r2SCAN gives InPbTe in R-3m (under an applied pressure of 6 GPa) a theoretical band-gap energy of 0.00 eV. AM05 gives Ta3MoC4 in Pm-3m a mean density of states in a window of roughly ±0.2 eV centred on EF of 0.391 states/eV per atom, a shear modulus (VRH average) of 227.3 GPa, an E_VRH of 560.7 GPa, a C11 of 789.2 GPa, a C12 of 131.1 GPa and a C44 of 176.8 GPa. PBE gives titanium orthosilicate in Pmc2_1 a lowest zone-centre optic mode frequency (negative when imaginary) of 33.11 cm⁻¹, an average high-frequency dielectric constant of 2.699 and a mean long-wavelength refractive index of 1.643. vdW-DF-cx gives Sr2CoMoO6 in Fm-3m (at 2 GPa) a magnetic moment per atom of 0.10 μ_B/atom. LDA gives MgZnHf2O6 in R3 (remark: doubtful) a conduction-band effective mass of 1.54 m0. PBE gives AuHg3 in Pm-3n a cell volume per atom of 23.2 Å³ per atom. r2SCAN predicts that MgLa2BiO6 in R-3 (under an applied pressure of 8 GPa) has a cell volume per atom of 13.3 Å³ per atom. PBEsol gives Ba2ZrTiO6 in P4/mmm (-2.4% biaxial strain in the (100) plane, other dimensions held) a strain energy per atom of 21.92 meV atom⁻¹ and a ⟨σ∥⟩ (tension positive) of -11.21 GPa.